[r2SCAN+U+rVV10] CrKBrCl2 (P4/mmm, tetragonal): PDOS(EF) of chromium 3d orbitals per eV per atom of Cr = 0.57, PDOS(EF) of bromine 4p orbitals per eV per atom of Br = 0.065, PDOS(EF) of chlorine 3p orbitals per eV per atom of Cl = 0.047
[r²SCAN] CuAg4Te3Se8 (C2/m, monoclinic): PDOS(EF) of silver 4d orbitals per eV per atom of Ag = 0.084, PDOS(EF) of copper 3d orbitals per eV per atom of Cu = 0.67, PDOS(EF) of tellurium 5s orbitals per eV per atom of Te = 0.016, PDOS(EF) of tellurium 5p orbitals per eV per atom of Te = 0.75, PDOS(EF) of selenium 4p orbitals per eV per atom of Se = 0.48
[r²SCAN] Fe11MoC4 (P1, triclinic): PDOS(EF) of molybdenum 4d orbitals per eV per atom of Mo = 0.69, PDOS(EF) of iron 3d orbitals per eV per atom of Fe = 0.60, PDOS(EF) of carbon 2p orbitals per eV per atom of C = 0.17
[r²SCAN] Sn6PbCe2La (Cmmm, orthorhombic): PDOS(EF) of tin 5s orbitals per eV per atom of Sn = 0.047, PDOS(EF) of tin 5p orbitals per eV per atom of Sn = 0.34